Simulation summary

compound, space group, theory, average Co-site bond length (6 nearest neighbors) [Å]
La4PdCoO8, C2/m, DFT-PBE, 2.057
H2CoO2, C2/m, rVV10, 2.127